DFT results

At the HSE level, PdPtAgS3 (C2/m) shows a ρ of 7.379 g/cm^3, a mean NN distance of 2.403 Å, a unit-cell parameter a of 12.15 Å, a b-axis lattice constant of 7.020 Å, a c of 5.336 Å and a cell angle beta (conventional cell) of 91.92 deg.

According to r²SCAN, yttrium oxide (C2/m) has a ρ of 5.541 g/cm^3, a mean NN distance of 2.270 Å and an average nearest-neighbor distance around Y (CN = 7) of 2.373 Å. In the lab, Y2O3 (bcc, Ia-3) shows a density of 5.03 g/cm³.

According to r2SCAN+rVV10, Pt4S3Se3Te2 (P3m1) has a ρ of 8.568 g/cm^3, a mean NN distance of 2.500 Å, a unit-cell parameter a of 3.713 Å, a c of 22.22 Å and an average first-shell bond length around the Pt site of 2.501 Å.

According to GGA-PBEsol, AuCuSn (I4/mmm) has a ρ of 11.84 g/cm^3, a mean NN distance of 2.667 Å, a unit-cell parameter a of 4.079 Å, a c of 12.79 Å and a ⟨dNN⟩ (Au site, 9-fold coordination) of 2.764 Å.

According to r²SCAN, HfRh2Cu (P4/mmm) has a ρ of 12.75 g/cm^3, a mean NN distance of 2.704 Å, a unit-cell parameter a of 4.006 Å, a c of 3.633 Å and a ⟨dNN⟩ (Hf site, 12-fold coordination) of 2.747 Å.

At the HSE level, RbHgInF6 (P312) shows a ρ of 4.712 g/cm^3, a mean NN distance of 2.200 Å, a unit-cell parameter a of 5.974 Å, a c of 5.871 Å and a ⟨dNN⟩ (In site, 6-fold coordination) of 2.087 Å.

According to r²SCAN, Fe3Se (Cmcm) has a ρ of 7.258 g/cm^3, a mean NN distance of 2.436 Å, a unit-cell parameter a of 3.172 Å, a b-axis lattice constant of 10.26 Å, a c of 6.934 Å and an average first-shell bond length around the Fe site of 2.663 Å.

At the r²SCAN level, W2ZnSi3 (P4mm) shows a ρ of 10.35 g/cm^3, a mean NN distance of 2.592 Å, a unit-cell parameter a of 3.194 Å, a c of 8.137 Å and a ⟨dNN⟩ (Zn site, 10-fold coordination) of 2.684 Å.

At the GGA-PBEsol level, CaGeTe2 (Pm) shows a ρ of 5.205 g/cm^3, a mean NN distance of 2.897 Å, a unit-cell parameter a of 4.412 Å, a b-axis lattice constant of 4.298 Å, a c of 6.192 Å and a cell angle beta (conventional cell) of 91.71 deg.

At the r²SCAN level, BeAu2GeO4 (I-4) shows a ρ of 9.330 g/cm^3, a mean NN distance of 1.851 Å, a unit-cell parameter a of 4.944 Å, a c of 7.856 Å and an average nearest-neighbor distance around Au (CN = 4) of 2.428 Å.

According to GGA-PBEsol, Ta2CrMn2Co (C2/m) has a ρ of 12.68 g/cm^3, a mean NN distance of 2.478 Å, a unit-cell parameter a of 8.039 Å, a b-axis lattice constant of 4.716 Å, a c of 4.805 Å and a cell angle beta (conventional cell) of 123.1 deg.

At the GGA-PBEsol level, W2Ga (I4/mcm) shows a ρ of 16.07 g/cm^3, a mean NN distance of 2.562 Å, a unit-cell parameter a of 6.049 Å, a c of 4.942 Å and a ⟨dNN⟩ (Ga site, 10-fold coordination) of 2.580 Å.

At the r²SCAN level, Ti2NbV3N6 (R3) shows a ρ of 6.258 g/cm^3, a mean NN distance of 2.083 Å, a unit-cell parameter a of 4.940 Å, a c of 16.03 Å and a ⟨dNN⟩ (V site, 6-fold coordination) of 2.108 Å.

According to r²SCAN, Zn2SiTe4 (I-42m) has a ρ of 5.202 g/cm^3, a mean NN distance of 2.566 Å, a unit-cell parameter a of 6.150 Å, a c of 11.30 Å and an average nearest-neighbor distance around Zn (CN = 4) of 2.654 Å.

According to r²SCAN, BiSbS2O2 (Cmcm) has a ρ of 6.464 g/cm^3, a mean NN distance of 2.188 Å, a unit-cell parameter a of 5.489 Å, a b-axis lattice constant of 14.62 Å, a c of 5.465 Å and an average nearest-neighbor distance around Bi (CN = 4) of 2.424 Å.

At the GGA-PBEsol level, Ga8AsN7 (P3m1) shows a ρ of 6.066 g/cm^3, a mean NN distance of 1.983 Å, a unit-cell parameter a of 6.569 Å, a c of 5.353 Å, an average nearest-neighbor distance around N (CN = 4) of 1.980 Å and an average nearest-neighbor distance around As (CN = 4) of 2.280 Å.

According to HSE, MgYInSiO6 (R3) has a ρ of 5.697 g/cm^3, a mean NN distance of 1.889 Å, a unit-cell parameter a of 5.243 Å, a c of 12.94 Å, an average nearest-neighbor distance around Y (CN = 3) of 2.177 Å and an average nearest-neighbor distance around In (CN = 3) of 2.134 Å.

At the r²SCAN level, Mg3HgS2Te2 (P3m1) shows a ρ of 4.332 g/cm^3, a mean NN distance of 2.577 Å, a unit-cell parameter a of 4.315 Å, a c of 14.10 Å and a ⟨dNN⟩ (Mg site, 4-fold coordination) of 2.631 Å.

According to r²SCAN, HfZrRu2Sn2 (P-4m2) has a ρ of 9.287 g/cm^3, a mean NN distance of 2.737 Å, a unit-cell parameter a of 4.478 Å, a c of 6.323 Å and a ⟨dNN⟩ (Sn site, 4-fold coordination) of 2.741 Å.

At the r²SCAN level, TiPS (P4/nmm) shows a ρ of 4.156 g/cm^3, a mean NN distance of 2.533 Å, a unit-cell parameter a of 3.452 Å, a c of 7.439 Å and a ⟨dNN⟩ (Ti site, 9-fold coordination) of 2.600 Å.

According to r²SCAN, HfZr2VN4 (P-6m2) has a ρ of 8.763 g/cm^3, a mean NN distance of 2.213 Å, a unit-cell parameter a of 3.078 Å, a c of 10.81 Å and a ⟨dNN⟩ (V site, 6-fold coordination) of 2.155 Å.

At the r²SCAN level, NaCaCdInBr6 (R3) shows a ρ of 3.987 g/cm^3, a mean NN distance of 2.864 Å, a unit-cell parameter a of 7.585 Å, a c of 19.31 Å, an average nearest-neighbor distance around Ca (CN = 6) of 2.892 Å and an average nearest-neighbor distance around Cd (CN = 6) of 2.796 Å.

According to GGA-PBEsol, Ag2CdSnSe2Te2 (Fmm2) has a ρ of 5.968 g/cm^3, a mean NN distance of 2.644 Å, a unit-cell parameter a of 8.666 Å, a b-axis lattice constant of 8.878 Å, a c of 12.44 Å and a ⟨dNN⟩ (Sn site, 4-fold coordination) of 2.686 Å.

At the GGA-PBEsol level, ZrPtIn (P-62m) shows a ρ of 11.61 g/cm^3, a mean NN distance of 2.773 Å, a unit-cell parameter a of 7.412 Å, a c of 3.619 Å and a ⟨dNN⟩ (In site, 4-fold coordination) of 2.716 Å.

At the r²SCAN level, Ga5AlP4Bi2 (Pmm2) shows a ρ of 5.364 g/cm^3, a mean NN distance of 2.437 Å, a unit-cell parameter a of 4.050 Å, a b-axis lattice constant of 12.19 Å, a c of 5.754 Å and a ⟨dNN⟩ (Bi site, 4-fold coordination) of 2.652 Å.

According to r²SCAN, BaGe2F6 (Immm) has a ρ of 4.342 g/cm^3, a mean NN distance of 2.175 Å, a unit-cell parameter a of 4.348 Å, a b-axis lattice constant of 5.624 Å, a c of 12.41 Å and a ⟨dNN⟩ (Ge site, 8-fold coordination) of 2.493 Å.

According to r²SCAN, InGaAl2Sb4 (Cm) has a ρ of 4.913 g/cm^3, a mean NN distance of 2.681 Å, a unit-cell parameter a of 14.69 Å, a b-axis lattice constant of 4.424 Å, a c of 7.665 Å and a cell angle beta (conventional cell) of 100.0 deg.

At the HSE level, Cd5ZnO6 (P-4m2) shows a ρ of 5.269 g/cm^3, a mean NN distance of 2.101 Å, a unit-cell parameter a of 6.150 Å, a c of 6.029 Å and an average nearest-neighbor distance around Cd (CN = 4) of 2.193 Å.

According to GGA-PBEsol, AuSeO3 (P2_1/m) has a ρ of 8.000 g/cm^3, a mean NN distance of 1.856 Å, a unit-cell parameter a of 5.809 Å, a b-axis lattice constant of 7.029 Å, a c of 6.737 Å and a cell angle beta (conventional cell) of 102.1 deg.

According to r²SCAN, Mo4PdSi5 (P4/mmm) has a ρ of 7.524 g/cm^3, a mean NN distance of 2.602 Å, a unit-cell parameter a of 3.089 Å, a c of 14.59 Å and a ⟨dNN⟩ (Mo site, 8-fold coordination) of 2.608 Å.

At the r²SCAN level, Mg2TiAl (F222) shows a ρ of 2.673 g/cm^3, a mean NN distance of 2.980 Å, an average nearest-neighbor distance around Ti (CN = 12) of 3.005 Å and an average nearest-neighbor distance around Mg (CN = 12) of 3.005 Å.

At the r²SCAN level, Hf2GaAs3 (P-4m2) shows a ρ of 9.749 g/cm^3, a mean NN distance of 2.695 Å, a unit-cell parameter a of 3.669 Å, a c of 8.241 Å and a ⟨dNN⟩ (Ga site, 8-fold coordination) of 2.747 Å.